First-principles data

Ba5P4 (Cmce), Cs substituting for Ba (14-fold site), 1 in 20 / GGA-PBEsol / substitution energy 1.60 eV
tetragonal Hf2TiRh3 (P4/mmm, No. 123) / GGA-PBEsol / bulk modulus 197 GPa
cubic Cu4InSb (F-43m, No. 216), Pb dopant on a Sb site (Pb_{Sb}), 1-in-4 replacement / r²SCAN+SOC / substitution energy 0.05 eV
BaFeTeO6 (P312), (11-20) surface, 5.1 Å film / HISS / calculated band gap 3.79 eV
tetragonal AuAg2Sn (I-4m2, No. 119), Cd dopant on an Au site (Cd_{Au}), 1-in-8 replacement / r²SCAN / lattice constant a 4.364 Å / lattice constant c 8.006 Å / avg. dopant–NN distance (12 neighbors) 3.021 Å / relative change in mean atomic volume 0.763 %
Hf3TaPt4Si4 (Pm) / PET-OMAD-S (machine-learned potential) / transverse wave speed cT in a polycrystalline solid 2.523 km/s / ΘD (elastic) 336.2 K
tetragonal Pb4GeTe5 (I4, No. 79) / rev-vdW-DF2 / calculated minimum direct band gap 0.940 eV
orthorhombic Ti2N2O(010) surface (Cmc2_1, No. 36), 9.0 Å thick film / N12-SX / calculated minimum direct band gap 3.322 eV
triclinic Sb4O7 (P-1, No. 2) / TPSS / hole eff. mass (directional harmonic avg.) 1.688 m0
hexagonal BiSF(11-20) surface (P6_3mc, No. 186), 4.0 Å thick film / N12 (remark: doubtful: it includes the strain energy of another functional's geometry) / surface energy 0.24 J m-2
rhombohedral cobalt monosilicide (CoSi) (R-3m, No. 166) / GGA-PBEsol / volume 10.4 Å^3/atom
triclinic RuAgO4(010) surface (P-1, No. 2), 9.6 Å thick film / r²SCAN / surface energy 0.40 J m-2
NaCuHgGeS4 (C2) / LDA (remark: doubtful: it includes the strain energy of another functional's geometry) / ΔH_mix relative to Na2HgGeS4 (I-42m) and Cu2HgGeS4 (I-42m) 17.66 meV per atom
antifluorite magnesium germanide (Fm-3m, No. 225), Mo dopant on a Mg site (Mo_{Mg}), 1-in-32 replacement / optB86b-vdW (remark: doubtful: it includes the strain energy of another functional's geometry) / substitution energy 2.95 eV
orthorhombic CsNaTiO3 (Cmcm, No. 63), H dopant on an O site (H_{O}) (6-fold site), 1-in-18 replacement / LDA / total spin moment ms of the cell 1 μ_B / largest atomic spin magnetic moment 0.876 μ_B
orthorhombic mercuric sulfide (HgS) (Pmmn, No. 59) / r²SCAN (remark: doubtful) / heat of formation -0.13 eV per atom; vs measured: HgS (α (cinnabar), P3121): formation enthalpy -58.2 kJ/mol (298 K)
monoclinic ordered MoS0.25SeTe0.75 (Cm, No. 8), neutral Mo-on-Se antisite (Mo_{Se}) (site 4 of 4), 24-atom simulation cell / HSE / calculated largest gap near EF 1.010 eV / calculated HOMO-LUMO gap 1.010 eV / total spin moment ms of the cell 2 μ_B / largest atomic spin magnetic moment 2.277 μ_B
rhombohedral Ba2LaRuO6 (R-3, No. 148), Rb dopant on a Ba site (Rb_{Ba}), 1-in-6 replacement / GGA-PBEsol (remark: not the ground state) / substitution energy 3.30 eV
MoVS4 (Cm), sheet, 1 layer / r²SCAN+D3(BJ) / electronic density of states near the Fermi level (within about 0.2 eV) 0.473 states/eV per atom
orthorhombic RuNi3InSi7 (Cmc2_1, No. 36), large pair separation / rev-vdW-DF2 / electronic density of states near the Fermi level (within about 0.4 eV) 0.291 states/eV per atom
rhombohedral Al4Nb3C6 (R-3m, No. 166), neutral Al-on-Nb antisite (Al_{Nb}) (site 1 of 2), 52-atom supercell, referenced to the pure elements / r²SCAN / E_form 2.22 eV
tetragonal Sc2TiNbGe2 (P-4m2, No. 115), Y dopant on a Sc site (Y_{Sc}), 1-in-8 replacement / r²SCAN / substitution energy 0.17 eV
monoclinic ordered Mg0.4Zn0.6S0.8Se0.2(010) surface (Cm, No. 8), 3.9 Å thick film / r²SCAN+D3(BJ)-ATM+SOC (remark: doubtful: it includes the strain energy of another functional's geometry) / surface energy 0.56 J m-2
rhombohedral Ga3Al2N3P2(11-20) surface (R3m, No. 160), 6.8 Å thick film / HSE / calculated band gap 1.84 eV